First-principles data

Q: What does DFT-r2SCAN give for Ag1 Hf4 N2 (No. 63)?
A: The Hf 5d projected DOS at the Fermi level (states/eV per Hf atom) is 0.45, the Ag 4d projected DOS at the Fermi level (states/eV per Ag atom) is 0.081 and the N 2p projected DOS at the Fermi level (states/eV per N atom) is 0.062.

Task: estimate the DFT-r2SCAN result for BaTm2O4 (Pnma).
Answer: number of electrons in occupied 5p states per Ba atom 5.9, mean energy of the filled barium 5p states measured from the valence band edge -10.60 eV, number of electrons in occupied 5d states per Tm atom 1.3, mean energy of the filled thulium 5d states measured from the valence band edge -2.00 eV, number of electrons in occupied 2p states per O atom 5.1 and mean energy of the filled oxygen 2p states measured from the valence band edge -1.38 eV